Computed values

According to r2SCAN meta-GGA, a Ga atom (bonded to 4 O at 1.83 to 1.85 Å) in amorphous InGaZnO4 of low density (4.75 g/cm³) (defect-free, quenched sample 2) (remark: such values missed their lab check; a learned potential made the glass) has a C_Q(⁷¹Ga) of -11.3 MHz and an asymmetry ηQ of the quadrupole coupling tensor of 0.79.
According to transition-state theory on r²SCAN+rVV10, the reaction Hf(NMe2)4 → Hf(NMe2)3* + NMe2* (Hf(NMe2)4 = tetrakis(dimethylamido)hafnium) at a full inhibitor layer of hexamethyldisilazane (bound by SiMe3(NHSiMe3) → Si2C6H18N* + ½ H2; 1.9 per nm²) on clean Ru(0001) surface (1.57 nm² periodic slab, gas held at 10 Pa) (remark: not checked against measurements; an unconfirmed saddle; the inhibitors move aside, over an unknown barrier; the product can fall back, so it assumes a further step that takes 1 s; with estimated vibrations) has a log10 of the site-normalised net rate (s⁻¹) at 150 °C, parallel reactions not considered of -18.9, a log10 of the site-normalised net rate (s⁻¹) at 250 °C, parallel reactions not considered of -19.1 and a log10 of the site-normalised net rate (s⁻¹) at 350 °C, parallel reactions not considered of -19.2.
At the transition-state theory on ωB97M-V//r²SCAN+rVV10 level, (tert-butyl)phosphine adsorbed on amorphous SiO2 with 4.1 OH/nm² (1.45 nm² supercell) (remark: not checked against measurements; one patch of a glass that a learned potential made; the slab has a lower form) shows a molecular desorption activation energy from the local Arrhenius slope at 250 °C of 0.72 eV, a log10 k_des (k_des in s⁻¹) for desorption of the intact molecule at 150 °C of 8.1, a log10 k_des (k_des in s⁻¹) for desorption of the intact molecule at 250 °C of 9.8, a log10 k_des (k_des in s⁻¹) for desorption of the intact molecule at 350 °C of 10.9 and a log10 k_des (k_des in s⁻¹) for desorption of the intact molecule at 450 °C of 11.6.
According to r²SCAN+rVV10, a t-HfO2 (110) slab in vacuum (P42/nmc, 6 cation layers) (indexed in a 3.6 × 3.6 × 5.2 Å basis, double-sided H2O adsorption, 3 per side per 26 Å² cell) (remark: not checked against measurements) has an average bond length in cation layer 1 from the surface (averaged over both surfaces) of 2.184 Å, an average bond length in cation layer 2 from the surface (averaged over both surfaces) of 2.122 Å and an average bond length in cation layer 3 from the surface (averaged over both surfaces) of 2.148 Å.